{"formula": "TiNaNBr", "sg": "R3m", "case": "+2% equibiaxial strain in (11-20)", "xc": "GGA-PBEsol", "volume [Å³/atom]": 16.3}
{"formula": "BaTe2 (barium ditelluride)", "sg": "I4/mcm", "case": "+1% equibiaxial strain in (001)", "xc": "GGA-PBE", "volume [Å³/atom]": 40.4}
{"formula": "Ga3SbAs2", "sg": "P3m1", "xc": "B3PW91", "remark": "doubtful: the run may have ended in a false, metastable or unconverged electronic or spin state", "computed E_gap [eV]": 0.00}
{"formula": "CaFe2O4-type Co2CaO4", "case": "uniaxially strained by -0.5% along [100]", "xc": "r²SCAN", "strain energy [meV/atom]": 0.267, "axial stress under uniaxial loading (tensile positive) [GPa]": -1.553}
{"formula": "SiSn", "sg": "Iba2", "xc": "DFT-LDA", "computed E_gap [eV]": 0.00}
{"formula": "rock-salt NbC", "sg": "Fm-3m", "xc": "GGA-PBE", "bulk modulus B [GPa]": 302, "measured": "bulk modulus 307 GPa (initial value from lattice parameter compression, shock-based marker pressure scale, high-pressure X-ray diffraction)"}
{"formula": "AlV2O5", "sg": "Cmcm", "xc": "PBE+U", "a [angstrom]": 3.780, "b-axis lattice constant [angstrom]": 9.737, "unit-cell parameter c [angstrom]": 9.595}
{"formula": "fresnoite (TiBa2Si2O8)", "case": "-2.25% equibiaxial strain in (100), other strain components zero", "xc": "PET-MAD-S 1.6 (machine-learned potential)", "strain energy [meV/atom]": 9.254, "mean biaxial stress (tension positive) [GPa]": -4.726}
{"formula": "black arsenic", "xc": "r²SCAN+D3(BJ)", "computed E_gap [eV]": 0.00, "measured": "band gap 0.3 eV (black arsenic, direct, bulk)"}
{"formula": "AuMgNa4", "sg": "I422", "xc": "WC", "density of states within about 0.2 eV of the Fermi energy [states/eV per atom]": 0.389}
{"formula": "LuYLa2O6", "sg": "Pm", "xc": "MS2", "m_e* [m_e]": 1.27}
{"formula": "Cs4HFBr2", "sg": "Cmmm", "case": "-1.2% biaxial strain in the (010) plane", "xc": "GGA-PBE", "strain energy [meV/atom]": 0.976, "mean biaxial stress (tension positive) [GPa]": -0.307}